GeBiSbTe₄, 2D form
functional: HSE06@PBE
computed smallest direct gap: 1.304 eV

orthorhombic Co₃Ir (Pmm2), (001) in-plane biaxial strain of +3%
functional: DFT-PBE
lattice constant a: 2.688 Å
lattice constant b: 4.247 Å
lattice constant c: 4.338 Å
density: 12.37 g/cm³
mean distance to the nearest neighbour: 2.531 Å
shortest distance from Co to its first shell of neighbours: 2.513 Å